{"formula": "Ti₆O", "sg": "C2/m", "case": "Cl substitutional on O, on 1 of 4 sublattice sites", "xc": "HSE06", "density of electronic states g(E) within roughly 0.4 eV on either side of the Fermi level [states/eV per atom]": 0.533}